{"formula": "monoclinic cesium iodide CsI2", "sg": "C2/m", "case": "-1% biaxial strain parallel to (100)", "xc": "DFT-PBEsol", "volume [Å³/atom]": 51.3}
{"formula": "WC-type HfS", "xc": "MS1", "volume [Å³/atom]": 16.9}
{"formula": "tetragonal magnesium zinc oxide Mg2Zn3O5", "sg": "I4/mmm", "xc": "DFT-PBEsol", "volume [Å³/atom]": 9.6}
{"formula": "orthorhombic TaPt intermetallic", "sg": "Pmma", "xc": "DFT-r2SCAN", "volume [Å³/atom]": 16.2}